DFT results

Q: What does r2SCAN+rVV10 give for Cs4Ce3YSe8 (R-3m)?
A: The magnetisation μ$_{0M}$ is 0.021 T.